Q: What does GGA-PBE give for GeSb2Se2Te2 (space group Pmm2)?
A: The volume is 30.7 Å³/atom.

Task: estimate the PET-OMat-S (machine-learned potential) result for Fe2Co7Pt (space group P3m1).
Answer: volume 11.7 Å³/atom